First-principles data

ZrNiGe2 (P4/nmm)
functional: r2SCAN meta-GGA
formation energy per atom: -0.59 eV/atom

IrYSrO6 (P-31c)
functional: HSE06 hybrid DFT
maximum absolute site-projected moment within Ir spheres: 0.80 Bohr magnetons
maximum absolute site-projected moment within O spheres: 0.12 Bohr magnetons

CeCaRb2Se4 (P2/m)
functional: r²SCAN+rVV10
formation energy per atom: -1.87 eV/atom

Cu7Pt (Fm-3m)
functional: r2SCAN meta-GGA
CIE 1976 lightness: 87
a* coordinate in CIELAB color space: -1
yellowness (b*): 6
chroma C*: 6

AgCoTi4 (P4/mmm)
functional: r2SCAN meta-GGA
d ln μ/d ln V of the magnetic moment μ: 2.14
bulk modulus of elasticity: 129 GPa

C4H14Na2O9S4 (Pc)
functional: r²SCAN+rVV10
S 3p PDOS per atom integrated over occupied states: 2.7
centroid of the occupied S 3p PDOS (E_VBM = 0): -3.60 eV

ZrPm3Li3Se8 (R-3m)
functional: r²SCAN+rVV10
cell volume per atom: 24.9 Å^3/atom

CrIn2S4 (Imma)
functional: r²SCAN with spin–orbit coupling
magnetocrystalline anisotropy energy per unit volume: 0.28 MJ/m³
MAE: 0.27 meV per magnetic atom

Zr2Se3 (C2/c)
functional: r2SCAN meta-GGA
formation energy per atom: -1.54 eV/atom

Sn4Ni15Mn (P4/mmm)
functional: r2SCAN meta-GGA
formation energy per atom: -0.13 eV/atom

LaCrReO6 (P-31c)
functional: r²SCAN+U
in-plane (ab) electron effective mass: 2.6 m_e
electron m* (∥ c): 2.3 m_e

SmKP4O12 (C2/c)
functional: r2SCAN meta-GGA
closest P–O contact distance: 1.48 angstrom
closest Sm–O contact distance: 2.39 angstrom
closest K–O contact distance: 2.75 angstrom